stannite CZTSe, H interstitial (Hᵢ)
functional: r2SCAN, against HSE06's band edges
defect formation energy of interstitial hydrogen in the +1 charge state for EF at the top of the valence band: 1.19 eV

Li₂Cu₂SiTe₃Se [Pnma], H interstitial (Hᵢ)
functional: r2SCAN, against HSE06's band edges
defect formation energy of interstitial hydrogen in the +1 charge state for EF at the top of the valence band: 0.88 eV

Cu4SnS4 [Pnma], interstitial H
functional: r2SCAN, against HSE06's band edges
defect formation energy of interstitial hydrogen in the +1 charge state for EF at the top of the valence band: 0.88 eV

RbK₂Tl₂In₂I₇ [I4/mmm], H interstitial (Hᵢ)
functional: the study of a defect (r2SCAN, against HSE06's band edges)
defect formation energy of interstitial hydrogen in the +1 charge state for EF at the top of the valence band: 0.99 eV

Rb₂BaPt₂(CN)₈ [P4/mmm], H interstitial (Hᵢ)
functional: the study of a defect (r2SCAN, against HSE06's band edges)
defect formation energy of interstitial hydrogen in the +1 charge state for EF at the top of the valence band: -0.06 eV
energy of formation of the defect with the Fermi energy at the gap centre, in the growth limit that favours it: 1.33 eV

omeiite (OsAs2) [Pnnm], interstitial H
functional: r2SCAN+rVV10, against HSE06's band edges
defect formation energy of interstitial hydrogen in the +1 charge state for EF at the top of the valence band: 0.71 eV

BaYCuSe₃ [P2₁/m], H interstitial (Hᵢ)
functional: the study of a defect (r2SCAN, against HSE06's band edges)
defect formation energy of interstitial hydrogen in the +1 charge state for EF at the top of the valence band: 1.01 eV
energy of formation of the defect with the Fermi energy at the gap centre, in the growth limit that favours it: 1.76 eV

Ti₆Al₂O [Fm-3m], H interstitial (Hᵢ)
functional: r2SCAN, against HSE06's band edges
defect formation energy of interstitial hydrogen in the +1 charge state for EF at the top of the valence band: -0.42 eV

TlYTe2 [R-3m], interstitial H
functional: r2SCAN+rVV10, against HSE06's band edges
defect formation energy of interstitial hydrogen in the +1 charge state for EF at the top of the valence band: 2.16 eV

AgCdInSe3 [Cm], interstitial H
functional: r2SCAN+rVV10, against HSE06's band edges
defect formation energy of interstitial hydrogen in the +1 charge state for EF at the top of the valence band: 0.78 eV

YAl₃C₃ [P6₃/mmc], H interstitial (Hᵢ)
functional: r2SCAN, against HSE06's band edges
defect formation energy of interstitial hydrogen in the +1 charge state for EF at the top of the valence band: 0.38 eV